Computed values

Crystal & Space group & measured & Functional & Result \\
\hline
CoNiBe2 & Fm-3m & - & DFT-LDA & volume 8 Å³/atom \\
BiCdO2Br & I4mm & - & optB86b-vdW & magnetic moment 0.0 μB/atom \\
Sc(OH)2Br & P21/m & - & r²SCAN+rVV10 & formation energy -2.1 eV/atom \\
NaBiSe2 & R-3m & - & r²SCAN+rVV10 & volume 26 Å³/atom \\
NaAl3P2Se2 & P-4m2 & - & HSE06 hybrid DFT & theoretical least direct gap 2.61 eV \\
LaRh2P2 & I4/mmm & - & DFT (PBE) & volume 18 Å³/atom \\
Cs2RbHgF5 & Pmc21 & - & HSE06 hybrid DFT & theoretical least direct gap 4.06 eV \\
YBiWO6 & C2/m & YBiWO6 (phase not stated): band gap = 2.71 eV & HSE06 hybrid DFT & theoretical band gap 2.9 eV \\
AgAlTe2 & I-42d & band gap = 2.2 eV (chalcopyrite) & HSEsol & theoretical band gap 2.1 eV \\
alpha-LiFeO2-type LiInO2 & - & - & r2SCAN meta-GGA & theoretical least direct gap 3.22 eV \\
Mn3O2F2 & Imma & - & r²SCAN+U & formation energy -2.3 eV/atom \\
Ni2CoTe2 & P2_1/m & - & DFT (PBE) & theoretical band gap 0.0 eV \\
AgTaF6 & P4_2/mcm & - & r2SCAN meta-GGA & magnetic moment 0.0 μB/atom \\
RbFeBr3 & Amm2 & - & DFT (PBE) & theoretical band gap 0.1 eV \\
CaFeSiN3 & Cc & - & a test of r²SCAN's magnetic order (no splitting calculated) & mean altermagnetic splitting in HSE06 0.000 eV \\
Mn2VF6 & C2/m & - & r2SCAN meta-GGA & density 3.96 g/cm³; energy above competing phases 2 meV/atom; cohesive energy 4.76 eV/atom \\